Computed values

[PBE+D3(BJ)] Hf₃Se₈Sn (space group P-3m1), ε_biax = +1.6% in the (0001) plane: perpendicular strain ε_⊥ along the (0001) normal = -1.127 %
[PBE+D3(BJ)] TiSn2S3Se3 (space group P3m1), +0.8% biaxial strain in the (0001) plane: perpendicular strain ε_⊥ along the (0001) normal = -0.621 %
[GGA-PBEsol] ordered FeGe₀.₂₅Si₀.₇₅ (space group R3), ε_biax = +1% in the (0001) plane: perpendicular strain ε_⊥ along the (0001) normal = -0.603 %
[GGA-PBEsol] ordered InP₀.₂₅Sb₀.₇₅ (space group P3m1), ε_biax = -0.8% in the (0001) plane: perpendicular strain ε_⊥ along the (0001) normal = 0.458 %
[r²SCAN] Y2CdP2Br2 (space group R3m), +0.75% biaxial strain in the (0001) plane: perpendicular strain ε_⊥ along the (0001) normal = -0.637 %
[GGA-PBE] InGa2AlO6 (space group R3), -0.75% biaxial strain in the (0001) plane: perpendicular strain ε_⊥ along the (0001) normal = 0.509 %
[GGA-PBEsol] rhombohedral BiFeO3 (space group R3c), -0.75% biaxial strain in the (0001) plane: perpendicular strain ε_⊥ along the (0001) normal = 0.680 %
[PBE+D3(BJ)] MoSe₂Te₂W (space group P3m1), ε_biax = +0.75% in the (0001) plane: perpendicular strain ε_⊥ along the (0001) normal = -0.315 %
[r²SCAN] N₆Nb₂Ta₃V (space group P3), ε_biax = -1.2% in the (0001) plane: perpendicular strain ε_⊥ along the (0001) normal = 0.558 %
[GGA-PBE] ordered W₀.₅Mo₀.₅N (space group P-3m1), ε_biax = -1% in the (0001) plane: perpendicular strain ε_⊥ along the (0001) normal = 0.633 %
[GGA-PBE] CdGeMgO₆Si (space group R3), ε_biax = +0.75% in the (0001) plane: perpendicular strain ε_⊥ along the (0001) normal = -0.444 %
[r²SCAN] NbO₆Zr₂ (space group P-3m1), ε_biax = +1.2% in the (0001) plane: perpendicular strain ε_⊥ along the (0001) normal = -1.534 %
[GGA-PBE] Ge₂HfO₈Si (space group P3), ε_biax = +1.2% in the (0001) plane: perpendicular strain ε_⊥ along the (0001) normal = -0.353 %
[GGA-PBE] SnGeSe2 (space group R-3m), +1.2% biaxial strain in the (0001) plane: perpendicular strain ε_⊥ along the (0001) normal = -1.083 %
[GGA-PBEsol] Fe3Co2Ni (space group P-3m1), +0.75% biaxial strain in the (0001) plane: perpendicular strain ε_⊥ along the (0001) normal = -0.449 %
[GGA-PBEsol] GeSi7 (space group R3m), -1.6% biaxial strain in the (0001) plane: perpendicular strain ε_⊥ along the (0001) normal = 0.737 %
[LDA] CoCuIn (space group P3m1), -1% biaxial strain in the (0001) plane: perpendicular strain ε_⊥ along the (0001) normal = 0.732 %
[GGA-PBE] Y2O3 (space group R-3c), -1.5% biaxial strain in the (0001) plane: perpendicular strain ε_⊥ along the (0001) normal = 1.554 %
[GGA-PBEsol] AlAs₂In₆P₅ (space group R3m), ε_biax = +1.5% in the (0001) plane: perpendicular strain ε_⊥ along the (0001) normal = -0.870 %
[GGA-PBEsol] MgGeN2 (space group R3m), -1.6% biaxial strain in the (0001) plane: perpendicular strain ε_⊥ along the (0001) normal = 0.634 %
[r²SCAN] ordered Mg₀.₂₅Zn₀.₇₅O (space group P3m1), ε_biax = +1% in the (0001) plane: perpendicular strain ε_⊥ along the (0001) normal = -1.078 %
[GGA-PBE] Mn3Fe3Sn2 (space group P-6m2), -1.5% biaxial strain in the (0001) plane: perpendicular strain ε_⊥ along the (0001) normal = 0.944 %
[GGA-PBEsol] MgNiTi2O6 (space group R3), -1% biaxial strain in the (0001) plane: perpendicular strain ε_⊥ along the (0001) normal = 0.837 %
[LDA] CGe₅Si₂ (space group P3m1), ε_biax = +1% in the (0001) plane: perpendicular strain ε_⊥ along the (0001) normal = -0.373 %